Simulation summary

Calculations on OsSr₂N₃ (Imm2) with r²SCAN yield a ratio of the largest to the intermediate plasma frequency (r2SCAN) of 6.1.